{"compound": "Hg4S2SeTe", "space_group": "I-42m", "method": "r²SCAN", "mass density [g/cm³]": 7.647, "average distance from each atom to its closest neighbor [angstrom]": 2.632, "unit cell dimension a [angstrom]": 6.154, "length of lattice vector c [angstrom]": 12.30, "mean bond length between the Hg site and its 4 nearest neighbours [angstrom]": 2.667}
{"compound": "MgNiZn", "space_group": "Imma", "method": "optB86b-vdW", "average volume per atom [Å3/atom]": 14.3}